gaseous RuH2, name: ruthenium dihydride
functional: ωB97M-V//ωB97X-D3(BJ)
remark: spin-contaminated
energy change of the anion on relaxation from the neutral geometry: -0.46 eV

alpha-quartz SiO2 [P3221], C on O's site next to P on Si's site, charge 0, spin 1/2, about C1 symmetry, nucleus: O with 2 Si at 1.61 to 1.63 Å, 2.81 Å from the atom with the most spin
functional: r²SCAN on HSE06 geometries
remark: in a test radical the isotropic part was over 25% off the all-electron value
isotropic ¹⁷O HFCC: -5.36 MHz
b(¹⁷O) in A∥ = a + 2b: -4.84 MHz

TiN(111), with a full layer of F in the places of the next N, tricarbonyl(trimethylenemethane)ruthenium adsorbed, 0.93 nm² cell
functional: optB88-vdW//r²SCAN+rVV10
remark: not checked against measurements
molecular E_ads, negative for exothermic adsorption: -0.50 eV

B in bcc W (at the Σ7 (321)[-111] STGB), interstitial solute, N/A = 1.06 nm⁻²
functional: LAK + Landauer transport
remark: the same calculation in r2SCAN missed its lab check on pure metals' clean boundaries; may not be converged
segregation-induced change in GB specific resistance: -0.010 fΩ m²
area-normalized resistance: 1.36 fΩ m²
mean reflection coefficient for electrons: 49.8 %
Landauer G/A: 0.3646 ×10¹⁵ S/m²

monoclinic ZrO2, substitutional C impurity at the O site (C(O)), at the 4e position with 3 Zr and 1 O nearest neighbours, average bond length 2.21 Å, under the growth conditions giving the lowest formation energy, Δμ(C) = 0 eV, Δμ(O) = -4.62 eV vs. the elemental references
functional: r²SCAN with HSE06 band edges
remark: not checked against measurements
formation energy at the VBM for charge state +3: -4.49 eV
formation energy at the VBM for charge state +1: 1.30 eV
formation energy at the VBM for charge state -1: 7.54 eV
formation energy at the VBM for charge state -2: 10.88 eV

TaN [P-6m2], WC-type structure, under a constant hydrostatic tension of 2 GPa, in tension along [2-1-10], other stresses relaxed, stress and strain counted from the hydrostatic state
functional: r²SCAN
minimum acoustic wave modulus ρv_min² (20% strain in tension): 49.2 GPa

gas-phase reaction TiF4 + H2O → TiF3(OH) + HF
functional: transition-state theory on PBE0-D3(BJ)
remark: not checked against measurements; the saddle lies below the separated products; the barrier from the reactants' complex may be much higher
log10 of the pseudo-first-order rate coefficient (s⁻¹) at 200 °C under 100 Pa of the co-reactant: -0.4
log10 of the pseudo-first-order rate coefficient (s⁻¹) at 300 °C under 100 Pa of the co-reactant: 0.3
log10 of the pseudo-first-order rate coefficient (s⁻¹) at 400 °C under 100 Pa of the co-reactant: 0.8

Si–Si bond cleavage in the SiGe cluster model SiH2(OH)-Si(GeH3)3 by F⁻ in aqueous solution, explicit solvation by 3 further H2O, 1 mol dm⁻³ etchant, by an associative mechanism
functional: r²SCAN-D4/SMD//B3LYP-D4
remark: this method missed its lab check
overall free-energy barrier ΔG‡ (25 °C, largest climb from the reactants or any earlier minimum): 37.9 kJ mol⁻¹
decadic logarithm of the Eyring–Polanyi rate per bond in s⁻¹ at 25 °C with etchant at 1 mol dm⁻³: 6.1

amorphous TiO2 surface with an OH density of 4.1 nm⁻², reaction Hf(MeCp)2Me2 → Hf(MeCp)2Me* + Me* (Hf(MeCp)2Me2 = dimethylbis(methylcyclopentadienyl)hafnium), at a gas pressure of 10 Pa, in a 1.46 nm² simulation cell
functional: transition-state theory on HSE06-D3(BJ)//r²SCAN+rVV10
remark: r2SCAN+rVV10 missed its lab check on sticking probabilities; a lower path may exist; one patch of a glass that a learned potential made; the saddle may be that of another motion; with estimated vibrations
log10 of the rate constant from the adsorbed state in s⁻¹ at 250 °C: 4.1

TiSi2 [Fddd], substitutional Ta impurity at the Ti site (Ta(Ti))
functional: r²SCAN
Bader charge on Ta: 0.87 e
magnetic moment on the Ta atom: 0.0 Bohr magnetons
Ω_rel: 1.2 Å3
shortest Ta-Si interatomic distance: 2.58 Å
shortest Ta-Ti interatomic distance: 3.19 Å

gaseous CFCl2I, name: dichlorofluoroiodomethane
functional: ωB97M-V//ωB97X-D3(BJ)
remark: not checked against measurements
VEA: 0.39 eV
AEA: 1.57 eV
VDE of the anion: 2.81 eV

pristine Cu(111) compared to a-SiO2 with a surface OH density of 4.1 per nm², initial uptake of (cyclopentadienyl)tris(dimethylamido)hafnium after the inhibitor pivalic acid (100 Pa; a layer with a one-molecule gap in each cell wherever it stays), precursor gas at 10 Pa
functional: transition-state theory on rev-vdW-DF2//r²SCAN+rVV10 (no better than guessing on published processes)
remark: this method missed its lab check on sticking probabilities; first steps on ideal surfaces, not a film's selectivity; one patch of a glass that a learned potential made; the slab has a lower form; this approach missed its lab check on selectivity; uptake on Cu(111) is rough; uptake on SiO2 is rough
base-10 logarithm of the uptake rate on Cu(111) relative to SiO2 at 150 °C: -4.7

antipolar orthorhombic Pbca ZrO2 with cation fractions of 12.5% gadolinium and 12.5% tantalum, zero stress, one Zr24Gd4Ta4O64 special quasirandom structure (SQS)
functional: r²SCAN+rVV10
mean net Bader charge of Gd: 2.20 e
mean net Bader charge of Zr: 2.69 e
mean net Bader charge of Ta: 3.03 e
mean net Bader charge of O: -1.33 e

interstitial H near the a-ZrO2/a-Al2O3 interface, site in a-Al2O3 at 0.6 Å from interface no. 1, bound to 1 O in the +1 state and to 2 Zr in the -1 state
functional: r²SCAN
remark: one site in one model; the same calculation in HSE06 missed its lab check
effective correlation energy U for defect charge q = 0: -2.98 eV

formation of the Ga(AsH3)⁺/Cl⁻ ion pair in electron collisions with free GaCl(AsH3) molecules
functional: ωB97M-V//ωB97X-D3(BJ)
remark: not checked against measurements
thermodynamic energy threshold E_thr at 0 K: 6.51 eV

CH3N(CH2)NH2(ads) on Ni(111)
functional: optB88-vdW//rev-vdW-DF2
remark: the same calculation in rev-vdW-DF2 missed its lab check
formation energy taking CH4(g), NH3(g) and H2(g) as reference states: 2.39 eV